{"formula": "Cu15In4CrS20", "sg": "I-4, #82", "xc": "r²SCAN+rVV10", "ρ [g/cm^3]": 4.70, "decomposition energy (negative if stable) [meV/atom]": 24, "E_coh [eV atom⁻¹]": 3.91, "DOS at E_F [per eV per atom]": 0.69}
{"formula": "HfTaCo4", "sg": "F-43m, #216", "xc": "r²SCAN", "ρ [g/cm^3]": 12.48, "decomposition energy (negative if stable) [meV/atom]": 78, "E_coh [eV atom⁻¹]": 5.69, "DOS at E_F [per eV per atom]": 0.80}
{"formula": "ScAl2C2", "sg": "P-3m1, #164", "case": "spin-orbit: if heavy", "xc": "r²SCAN", "ρ_ph(300 K) along the best-conducting direction (r2SCAN, SOC-corrected where applicable) [micro-ohm cm]": 13.29, "r2SCAN electrical resistivity anisotropy ratio (max/min, including any SOC correction)": 17.66, "r2SCAN Ziman electron-phonon resistivity at 77 K, SOC-corrected where applicable [micro-ohm cm]": 1.64, "(1/ρ)(dρ/dT) of the phonon-limited resistivity at 300 K in r2SCAN with any SOC correction [% per K]": 0.431, "electron Drude lifetime τ_D at T = 300 K from r2SCAN, with spin–orbit correction if any [fs]": 11.0, "unscreened plasma frequency ω_p from the r²SCAN functional [eV]": 4.79}
{"formula": "ThRhPd2", "sg": "P4/mmm", "xc": "r²SCAN+rVV10", "ρ [g/cm^3]": 12.77, "decomposition energy (negative if stable) [meV/atom]": 3, "E_coh [eV atom⁻¹]": 6.14, "DOS at E_F [per eV per atom]": 0.37}
{"formula": "Li2CuAs", "sg": "F-43m", "case": "temperature: 300", "xc": "Boltzmann equation in PET-MAD, on a structure that the potential relaxed and DFT didn't", "ratio of coherences' conductivity κ_C to total lattice thermal conductivity at 300 K (Boltzmann equation, machine-learned force field) [%]": 9.30, "τ_4ph⁻¹/τ_tot⁻¹ for heat-carrying phonons at T = 300 K (machine-learned potential, Boltzmann equation) [%]": 14.5, "Λ at κ_cum/κ_L = 0.5 (MLP-based phonon BTE, 300 K) [nm]": 7.9, "κ_ph(300 K) along a from Boltzmann transport with a machine-learned force field [W/mK]": 2.81, "phononic thermal conductivity κ_ph parallel to the crystallographic b axis at 300 K from the BTE with a machine learning potential (MLP) [W/mK]": 2.81, "lattice thermal conductivity along [001] at 300 K obtained by solving the BTE with MLIP force constants [W/mK]": 2.81}
{"formula": "LiSr(CN2)(OCN)", "sg": "Cmcm, #63", "xc": "r²SCAN", "total magnetic moment per atom [μ_B/atom]": 0.0}
{"formula": "Ta10Sb5As2Te", "sg": "Pm", "xc": "r²SCAN, intrinsic part, bands filled at 300 K", "r²SCAN intrinsic SHC for a spin current polarized along its flow direction [ħ/e S/cm]": 160, "spin Hall conductivity σ_SH from the r2SCAN meta-GGA [ħ/e S/cm]": -792}
{"formula": "SiSe", "sg": "Cmc21, #36", "xc": "r²SCAN+D4", "average volume per atom [Å^3/atom]": 25}
{"formula": "BaGa2O4", "sg": "Pna21, #33", "xc": "r²SCANh", "formation energy from the elements [eV atom⁻¹]": -2.5}
{"formula": "Ba3SrSc2Ta2O12", "sg": "P42/mcm", "xc": "r²SCAN", "total magnetic moment per atom [μ_B/atom]": 0.0}
{"formula": "Dy2GeSe", "sg": "C2/c", "case": "(24-1) surface", "xc": "r²SCAN", "WF [eV]": 3.8}
{"formula": "NaNbTe2", "sg": "P63/mmc, #194", "xc": "HSE", "theoretical band gap [eV]": 0.8}
{"formula": "Ta16CuGa7C4", "sg": "R3m", "case": "(10-14) surface", "xc": "r²SCAN", "surface energy [J m-2]": 2.6}
{"formula": "Ba10Ru6O31", "sg": "P31m, #157", "case": "temperature: 300", "xc": "r²SCAN", "remark": "without scattering by spins", "phonon thermal conductivity κ_ph in the direction where it is highest, from the Boltzmann equation with r2SCAN at 300 K [W/mK]": 1.03, "lattice contribution to the thermal conductivity at 300 K (directional average, single isotope per element, r2SCAN + BTE) [W/mK]": 1.03, "r2SCAN phonon thermal conductivity in the a direction at 300 K from Boltzmann transport theory [W/mK]": 1.03, "component of the lattice thermal conductivity tensor along b at 300 K (DFT-r2SCAN, BTE) [W/mK]": 1.03, "κ_ph ∥ c (300 K, BTE, r2SCAN) [W/mK]": 1.03}
{"formula": "SeO2", "sg": "P42/mbc", "xc": "r²SCAN+rVV10", "bulk modulus K [GPa]": 31}
{"formula": "Sn5Sb2", "sg": "R-3m", "xc": "rev-vdW-DF2", "ρ [g/cm^3]": 7.03, "decomposition energy (negative if stable) [meV/atom]": 60, "DOS at E_F [per eV per atom]": 0.51}
{"formula": "Bi4As4O11S", "sg": "P-1", "xc": "r²SCAN+D4", "ρ [g/cm^3]": 6.92, "decomposition energy (negative if stable) [meV/atom]": 38}
{"formula": "PtBe2", "sg": "I4/mmm, #139", "case": "(211)-oriented surface", "xc": "r²SCAN", "WF [eV]": 4.9}
{"formula": "2H-Au", "xc": "r²SCAN", "shear modulus μ [GPa]": 24, "Young's modulus (Y) [GPa]": 69, "experiment": "Au (Fm-3m): shear modulus 28.2 GPa (polycrystal); Au (fcc, Fm-3m): Young's modulus 79 GPa (293 K, annealed)"}
{"formula": "Tc3N2", "sg": "R-3m, #166", "xc": "r²SCAN", "reflectivity at 58.4 nm (TDDFT) [%]": 31.3, "reflectivity at 30.4 nm (TDDFT) [%]": 0.43, "inverse absorption coefficient α⁻¹ at 58.4 nm from time-dependent density functional theory [nm]": 4.3, "inverse absorption coefficient α⁻¹ at 30.4 nm from time-dependent density functional theory [nm]": 21.9}
{"formula": "MgIn2", "sg": "P4/nmm, #129", "xc": "r²SCAN+rVV10", "ρ [g/cm^3]": 5.83, "decomposition energy (negative if stable) [meV/atom]": 67, "E_coh [eV atom⁻¹]": 2.41, "DOS at E_F [per eV per atom]": 0.43}
{"formula": "Li2Cu7V3Te12", "sg": "Cmm2", "case": "(201) surface", "xc": "r²SCAN", "remark": "may be polar", "surface energy [J m-2]": 0.3}
{"formula": "LiNbWO6", "sg": "R3, #146", "xc": "r²SCAN", "remark": "without LO-TO splitting", "highest Γ-point phonon frequency [1/cm]": 977}
{"formula": "Sr2Sn2V4WMoO22", "sg": "P1", "xc": "DD-RSH-CAM with spin-orbit coupling", "theoretical band gap [eV]": 5.5}
{"formula": "Sr3CaB8O16", "sg": "P2", "xc": "r²SCAN", "decomposition energy (negative if stable) [meV/atom]": 6}
{"formula": "La2NiSe2S2", "sg": "I4/mmm, #139", "xc": "GGA-PBEsol", "ρ [g/cm^3]": 6.18, "decomposition energy (negative if stable) [meV/atom]": 42, "DOS at E_F [per eV per atom]": 0.26}
{"formula": "La2RhCN2", "sg": "Immm, #71", "xc": "r²SCAN+rVV10", "formation energy from the elements [eV atom⁻¹]": -0.8}
{"formula": "Ti5ON4", "sg": "C2/m, #12", "xc": "r²SCAN", "average volume per atom [Å^3/atom]": 10}
{"formula": "Ti2Ni", "sg": "Fd-3m, #227", "xc": "r²SCAN", "remark": "the magnetic order is undecided", "maximum local magnetic moment [μB]": 0.11, "saturation magnetic polarisation J_s [T]": 0.07, "magnitude of the spin polarization at the Fermi level [%]": 15, "energy of the lowest non-ferromagnetic order relative to the ferromagnetic state [meV per magnetic atom]": 1}
{"formula": "RhGeTe", "sg": "Pbca", "xc": "r²SCAN", "average volume per atom [Å^3/atom]": 20}
{"formula": "Ca13Zr2Ir2", "sg": "I4/mmm, #139", "case": "wavelength: 633, thickness: 10", "xc": "r²SCAN", "CIE 1976 colour parameter b*": 21, "chroma √(a*² + b*²)": 21, "fraction of incident solar radiation absorbed by a flat surface [%]": 40, "visible light transmittance of a film 10 nm thick [%]": 59, "hyperbolic bandwidth [eV]": 0.00, "polarization contrast in reflectance at 633 nm [points]": 2}
{"formula": "Co2Fe4TeSe5", "sg": "Pm", "xc": "r²SCAN", "maximum local magnetic moment [μB]": 3.13, "saturation magnetic polarisation J_s [T]": 0.00}